DFT results

the third transition state in the aqueous cleavage of the B-O bond of B(OH)2-OSi(OH)3 (a cluster model of borosilicate glass) by H3PO4, 4 further explicit waters, etchant at 1 mol/L, associative path; at this point: B-O breaks
functional: ωB97M-V/SMD//B3LYP-D4
Wiberg bond index (WBI) for the B-O bond to the departing group: 0.27
IAO net charge q(B) of the central atom: 0.93 e
IAO charge on the leaving O: -0.84 e